Calculations on ordered Mg0.5Cd0.5Te (P4/mmm) with DFT (r2SCAN) (remark: doubtful: two programs disagree under PBEsol) yield a k (193 nm) of 2.312.
With WC, we obtain for a neutral C interstitial in Y2Sc2Ge2N (I4/mmm) (35-atom cell) a density of states within about 0.4 eV of the Fermi energy of 0.498 states/eV per atom.
Calculations on CuHfP2 (P4/nmm) with r2SCAN+SOC yield a volume of 14.8 A^3/atom.
With DFT (LDA), we obtain for Sc6Bi3Te2S (C2/m) a density of states within about 0.4 eV of the Fermi energy of 0.546 states/eV per atom.